Formula	Symmetry	Case	Theory	Remark	Result
(100) SrAgIn2Sn surface	I4mm	thickness t = 4.6 Å	PBEsol	-	mean nearest-neighbour distance 2.930 Å; height difference between the highest and lowest nuclei in the film 2.620 Å; shortest nearest-neighbor distance 2.823 Å
Sc3InN4	I4/mmm	(100) surface, 4.5 Å film	r²SCAN	-	mean nearest-neighbour distance 2.170 Å; height difference between the highest and lowest nuclei in the film 2.502 Å; shortest nearest-neighbor distance 2.121 Å
SrCaSb	I4/mmm	(100) surface, 7.2 Å film	r²SCAN	-	mean nearest-neighbour distance 3.279 Å; height difference between the highest and lowest nuclei in the film 5.929 Å; shortest nearest-neighbor distance 3.144 Å
(11-20) LiLa2TaO6 surface	R-3	thickness t = 8.5 Å	PBEsol	doubtful: the cells may differ in a second way, such as a distortion that only some of them made, so their differences needn't come from the stated change	mean nearest-neighbour distance 2.006 Å; height difference between the highest and lowest nuclei in the film 8.247 Å; shortest nearest-neighbor distance 1.813 Å
Mg4VO5	I4/m	(001) surface, 6.4 Å film	HSE06	not the ground state	mean nearest-neighbour distance 2.086 Å; height difference between the highest and lowest nuclei in the film 4.331 Å; shortest nearest-neighbor distance 2.073 Å
(110) Hf5C4N surface	I4/m	thickness t = 10.3 Å	r²SCAN	-	mean nearest-neighbour distance 2.187 Å; height difference between the highest and lowest nuclei in the film 9.159 Å; shortest nearest-neighbor distance 2.087 Å
Ba2Pt2Al	R-3m	(11-20) surface, 6.5 Å film	r²SCAN	-	mean nearest-neighbour distance 2.708 Å; height difference between the highest and lowest nuclei in the film 5.498 Å; shortest nearest-neighbor distance 2.484 Å
(001) TiRuO4 surface	P2_1/c	thickness t = 9.7 Å	r²SCAN	-	mean nearest-neighbour distance 1.866 Å; height difference between the highest and lowest nuclei in the film 8.894 Å; shortest nearest-neighbor distance 1.803 Å
Ag2In3	C2/m	(100) surface, 13.5 Å film	r²SCAN	-	mean nearest-neighbour distance 2.873 Å; height difference between the highest and lowest nuclei in the film 12.22 Å; shortest nearest-neighbor distance 2.818 Å
(100) Ga5As4Sb surface	I-4	thickness t = 9.1 Å	r²SCAN	-	mean nearest-neighbour distance 2.495 Å; height difference between the highest and lowest nuclei in the film 8.315 Å; shortest nearest-neighbor distance 2.420 Å
GeSe	R-3m	sheet, 1 layer	r2SCAN+rVV10	-	mean nearest-neighbour distance 2.529 Å; thickness excluding van der Waals radii 1.430 Å; lattice constant a 3.614 Å
(110) VW2Ge3Si3 surface	I4mm	thickness t = 4.6 Å	r²SCAN	-	mean nearest-neighbour distance 2.496 Å; height difference between the highest and lowest nuclei in the film 3.181 Å; shortest nearest-neighbor distance 2.334 Å
(010) HfTi7N4 surface	Imm2	thickness t = 3.5 Å	r²SCAN	-	mean nearest-neighbour distance 2.022 Å; height difference between the highest and lowest nuclei in the film 2.578 Å; shortest nearest-neighbor distance 1.988 Å
YHfNi2Al4	Amm2	(010) surface, 6.1 Å film	r²SCAN	-	mean nearest-neighbour distance 2.478 Å; height difference between the highest and lowest nuclei in the film 4.463 Å; shortest nearest-neighbor distance 2.398 Å
(100) FrNa2AsS4 surface	I-42m	thickness t = 14.4 Å	HSE06	-	mean nearest-neighbour distance 2.495 Å; height difference between the highest and lowest nuclei in the film 13.36 Å; shortest nearest-neighbor distance 2.146 Å
(100) Ag4Al3 surface	Immm	thickness t = 7.6 Å	r²SCAN	-	mean nearest-neighbour distance 2.714 Å; height difference between the highest and lowest nuclei in the film 6.036 Å; shortest nearest-neighbor distance 2.680 Å
(110) V4Cr5 surface	I4/mmm	thickness t = 18.3 Å	r²SCAN	-	mean nearest-neighbour distance 2.448 Å; height difference between the highest and lowest nuclei in the film 16.24 Å; shortest nearest-neighbor distance 2.399 Å
(10-10) Rh2Pt7 surface	P-31m	thickness t = 4.1 Å	r²SCAN	-	mean nearest-neighbour distance 2.599 Å; height difference between the highest and lowest nuclei in the film 2.630 Å; shortest nearest-neighbor distance 2.419 Å
(001) calcium diselenite surface	C2/c	thickness t = 10.7 Å	HSE06	-	mean nearest-neighbour distance 1.752 Å; height difference between the highest and lowest nuclei in the film 9.907 Å; shortest nearest-neighbor distance 1.639 Å
(001) LaPbO2Cl surface	P2_1/m	thickness t = 15.8 Å	HSE06	-	mean nearest-neighbour distance 2.449 Å; height difference between the highest and lowest nuclei in the film 14.42 Å; shortest nearest-neighbor distance 2.252 Å
Hf3TiS2Se6	C2	two-dimensional (2D) nanosheet, 1-layer slab	HSE06+D3	-	mean nearest-neighbour distance 2.541 Å; thickness excluding van der Waals radii 3.193 Å; lattice constant a 7.325 Å; cell parameter along the b axis 12.68 Å
(10-11) AlB2-type vanadium diboride surface	P6/mmm	thickness t = 3.9 Å	r²SCAN	-	mean nearest-neighbour distance 1.848 Å; height difference between the highest and lowest nuclei in the film 2.541 Å; shortest nearest-neighbor distance 1.684 Å
(110) VMo4Ir5 surface	P4/mmm	thickness t = 3.9 Å	r²SCAN	-	mean nearest-neighbour distance 2.506 Å; height difference between the highest and lowest nuclei in the film 2.336 Å; shortest nearest-neighbor distance 2.448 Å
Ir3Rh	-	slab cut parallel to the (111) plane, about 9 Å thick, with iron in place of the outermost rhodium	PBEsol	-	mean nearest-neighbour distance 2.628 Å; thickness excluding van der Waals radii 6.496 Å; shortest interatomic distance between a substituted site and the remainder of the film 2.618 Å